First-principles data

AgInP<sub>2</sub>Se<sub>6</sub> in P-31c, two-dimensional (2D) nanosheet, 4-layer slab by DFT-LDA -> electron affinity 5.02 eV